formula & space group & functional & remark & energy of mixing ΔE$_{mix}$ (reference states: Ba$_4$Au$_3$ and Ba$_4$Cu$_3$, both in space group C2/m) [meV per atom] \\
\hline
Au$_2$CuBa$_4$ & #12 & MS-PBEl & doubtful: it includes the strain energy of another functional's geometry & -10.04 \\